DFT results

According to r²SCAN, Sn at a Σ = 7 (321)[-111] symmetric tilt boundary in BCC Mo (one solute atom per 0.93 nm²) (remark: this method missed its lab check) has a min E_seg vs. substitutional solute in bulk Mo (E_seg < 0: segregation favored) of -0.88 eV.